DFT results

| Compound | Space group | Functional | Remark | Bulk over shear modulus | Longitudinal sound speed [km/s] | Transverse sound speed [km/s] | Mean sound speed [km/s] | Debye temperature [K] | Minimum lattice thermal conductivity [W/(m K)] |
|---|---|---|---|---|---|---|---|---|---|
| trigonal CaMgMnF6 | P-31c | r²SCAN+U | - | 2.27 | 6.26 | 3.30 | 3.69 | 470 | 1.3 |
| cubic Au3HfTe4 | P-43m | r²SCAN+rVV10 | metallic, and in good metals electrons carry most of the heat | 2.00 | 2.44 | 1.34 | 1.49 | 144 | 0.30 |
| CaVSeO6 | P-31c | DFT-r2SCAN | - | 2.20 | 6.82 | 3.63 | 4.06 | 530 | 1.5 |
| tetragonal CaAu3Ge | P4/nmm | DFT-r2SCAN | metallic, and in good metals electrons carry most of the heat | 4.14 | 3.20 | 1.37 | 1.55 | 167 | 0.43 |
| trigonal Na2Ba6Nb2O9(PO4)2 | P-3m1 | DFT-r2SCAN | - | 1.80 | 5.37 | 3.03 | 3.37 | 409 | 1.1 |
| monoclinic Bi3ScS6 | P21/m | r²SCAN+rVV10 | - | 3.98 | 3.22 | 1.40 | 1.58 | 163 | 0.40 |
| orthorhombic Fe5O4F8 | Cmmm | r²SCAN+U | - | 2.24 | 6.32 | 3.34 | 3.73 | 495 | 1.4 |
| TiFeCoSn | F-43m | DFT-r2SCAN | metallic, and in good metals electrons carry most of the heat | 1.63 | 5.76 | 3.35 | 3.71 | 458 | 1.2 |
| monoclinic Fe2Ge3O8 | C2/m | r²SCAN+U | - | 2.63 | 6.73 | 3.38 | 3.79 | 514 | 1.6 |
| rhombohedral RbSc(SeO3)(SeO4) | R-3m | DFT-r2SCAN | - | 1.85 | 3.96 | 2.22 | 2.47 | 288 | 0.72 |
| orthorhombic Pd5PtCu6 | Cmmm | DFT-r2SCAN | metallic, and in good metals electrons carry most of the heat | 3.58 | 4.62 | 2.08 | 2.35 | 295 | 0.87 |
| tetragonal ScIn(AsO4)2 | I-4m2 | DFT-r2SCAN | - | 2.29 | 6.97 | 3.66 | 4.10 | 536 | 1.5 |
| tetragonal Ca2AuIn8 | P4/mmm | DFT-r2SCAN | metallic, and in good metals electrons carry most of the heat | 2.42 | 3.22 | 1.66 | 1.86 | 189 | 0.42 |
| cubic BaCu3Se3 | Pm-3n | DFT-r2SCAN | metallic, and in good metals electrons carry most of the heat | 9.23 | 3.53 | 1.09 | 1.24 | 131 | 0.40 |
| TaNbO5 | Pnma | DFT-r2SCAN | - | 2.68 | 5.90 | 2.95 | 3.31 | 376 | 0.96 |
| hexagonal Zr6RuBi2 | P-62m | DFT-r2SCAN | metallic, and in good metals electrons carry most of the heat | 2.05 | 4.62 | 2.51 | 2.80 | 295 | 0.67 |
| GdY3(PO4)4 | Cm | DFT-r2SCAN | - | 2.35 | 7.10 | 3.70 | 4.14 | 537 | 1.5 |
| rhombohedral Sc3Ni8Zn | R3m | DFT-r2SCAN | metallic, and in good metals electrons carry most of the heat | 2.39 | 5.90 | 3.06 | 3.42 | 434 | 1.2 |
| TlAcO3 | P21/m | DFT-r2SCAN | - | 2.69 | 4.02 | 2.00 | 2.25 | 249 | 0.62 |
| monoclinic ordered Ta0.5Nb0.5As2 | Cm | DFT-r2SCAN | - | 1.37 | 5.60 | 3.40 | 3.76 | 426 | 1.0 |
| orthorhombic Ca6Mg5Ga | Immm | DFT-r2SCAN | metallic, and in good metals electrons carry most of the heat | 1.67 | 5.06 | 2.92 | 3.24 | 311 | 0.63 |
| orthorhombic Mo2CoNi | Pmm2 | DFT-r2SCAN | metallic, and in good metals electrons carry most of the heat | 2.71 | 5.97 | 2.97 | 3.33 | 423 | 1.2 |
| rhombohedral LaYMg6 | R-3m | DFT-r2SCAN | metallic, and in good metals electrons carry most of the heat | 1.41 | 5.06 | 3.05 | 3.38 | 342 | 0.72 |
| hexagonal Nb4CuInC2 | P-6m2 | DFT-r2SCAN | metallic, and in good metals electrons carry most of the heat | 1.87 | 6.24 | 3.49 | 3.88 | 470 | 1.2 |
| monoclinic Ni2V2O7 | P21/c | r²SCAN+U | - | 1.99 | 6.64 | 3.64 | 4.06 | 538 | 1.5 |
| orthorhombic LiO2 | Pbca | DFT-r2SCAN | - | 2.08 | 6.40 | 3.47 | 3.87 | 546 | 1.7 |
| triclinic FeB2O4 | P-1 | r²SCAN+U | - | 2.02 | 8.43 | 4.61 | 5.14 | 761 | 2.4 |
| triclinic Mg2MnSbO6 | P1 | r²SCAN+U | - | 1.86 | 7.58 | 4.24 | 4.72 | 640 | 1.9 |
| tetragonal URu2Si2 | I4/mmm | DFT-r2SCAN | metallic, and in good metals electrons carry most of the heat | 1.82 | 5.41 | 3.05 | 3.39 | 396 | 0.99 |
| orthorhombic Sr2Rh3Ir2B4 | Fmmm | DFT-r2SCAN | metallic, and in good metals electrons carry most of the heat | 1.84 | 5.57 | 3.13 | 3.48 | 426 | 1.1 |
| cubic MnInCr4Se8 | F-43m | DFT-r2SCAN | metallic, and in good metals electrons carry most of the heat | 2.97 | 4.32 | 2.08 | 2.34 | 247 | 0.59 |
| Tl2Ag2PuSe4 | C2/m | r²SCAN+rVV10 | - | 2.58 | 2.75 | 1.39 | 1.56 | 157 | 0.35 |